Simulation summary

Compound  Symmetry  Method  Result
MgPdSn2Sr  I-4m2, no. 119  r²SCAN  ε_2 at 3 eV excluding the intraband (Drude) term 8.9; ε_2 at 5 eV excluding the intraband (Drude) term 6.4
C12H24Ca2N6NiO24  P-1  HSE06  magnitude of the largest Ni magnetic moment within atomic spheres 1.71 μB
CaY2  Cmcm  r²SCAN  μ_0M 0.16 T; spin polarization ratio at the Fermi level -4 %
O13P3RhSi2  P321, no. 150  r²SCAN  B/G ratio 1.11; P-wave velocity V_P 5.81 km s⁻¹; sound velocity v_T (shear mode) 3.72 km s⁻¹; mean acoustic wave velocity 4.08 km s⁻¹; characteristic Debye temperature Θ 515 K; κ_ph,min 1.3 W/mK
ordered Sr0.5Ca0.5Te  R-3m, no. 166  r²SCAN+rVV10  effective mass of conduction electrons within the a–b plane 0.36 m_e; effective electron mass in the c direction 0.36 m_e
Cl8H2RbTc  P-1, no. 2  r²SCAN+rVV10  on-site magnetic moment m_Tc 1.48 μB
CdCl8Fe2Tl  P1, no. 1  r²SCAN+U+rVV10  atomic volume 27 Å^3/atom
SrRhPtGa2  I-4m2  r²SCAN  bare conduction-electron plasma energy E_p 4.36 eV; smallest principal value of unscreened ħω_p 3.77 eV; lowest plasmon excitation energy 13.54 eV; −Re(ε)/Im(ε) at a wavelength of 633 nm 0.16; solar-weighted absorptance of an optically thick sample 41 %; daylight transmission at 10 nm thickness 27 %
Cl6LiRb2Y  Fm-3m, no. 225  r²SCAN+rVV10  convex hull distance ΔE_hull 2 meV atom⁻¹; cohesive energy (E_coh) 4.03 eV per atom; ρ 2.96 g/cm^3
BaF10Ti2  C2/c, no. 15  r²SCAN  energy offset between the first and second valence bands 0.00 eV
Br9HgMn2Rb3  P-3m1, no. 164  r²SCAN+U+rVV10  m_e* 0.25 m_e
manganese hexacyanoosmate(II) (Mn2Os(CN)6)  P-31m, no. 162  HSE06  calculated minimum direct band gap 4.33 eV; calculated E_g (with SOC) 4.14 eV
BiMnRbTe3  P2_1/m, no. 11  r²SCAN+rVV10  band center ε_3d − E_VBM of occupied Mn states -2.84 eV; number of electrons in occupied 5s states per Te atom 1.8; band center ε_5s − E_VBM of occupied Te states -10.26 eV; number of electrons in occupied 5p states per Te atom 4.7; band center ε_5p − E_VBM of occupied Te states -1.71 eV
AtF8Tl5  I-4, no. 82  r²SCAN + SOC  r2SCAN gap with SOC 2.56 eV
CuLa2P3Pd4  P-4m2, no. 115  r²SCAN  zz component of the La electric-field-gradient tensor in its principal axis system 0.22 ×10²¹ V/m²; lanthanum electric field gradient (EFG) asymmetry parameter 0.23; absolute value of the nuclear quadrupole coupling constant of lanthanum 1.11 MHz; maximum lanthanum nuclear quadrupole resonance (NQR) frequency 0.236 MHz; zz component of the Cu electric-field-gradient tensor in its principal axis system 3.61 ×10²¹ V/m²; copper electric field gradient (EFG) asymmetry parameter 0.00
Cs3SiTe3  C2/m, no. 12  r²SCAN+rVV10 shifted to the HSE06 gap  static refractive index n(0) 2.17; ε_inf 4.72; n(589 nm) 2.34; optical birefringence (λ → ∞) 0.078; Δn at 589 nm 0.084; direct absorption onset at α = 1 μm⁻¹ 2.80 eV